Si dangling bond with two Si and one O back bonds near the Si(001)/HfO2 interface, 0.6 Å into the Si from interface 2, the lower (001) face of Si against HfO2, total charge 0, reaction: among the atoms of Si-F + H2O, a step that breaks Si-F, Hf-O, O-Hf, Hf-O and O-H and forms Si-O, O-Hf, O-H, Hf-F and Hf-O by HISS (remark: one path at one site in one model; an end point may not be fully relaxed; the path dips below its end; the products have a lower arrangement; not checked against measurements) => energy of the final state with respect to the neutral passivated site alone and a free H2O molecule 0.43 eV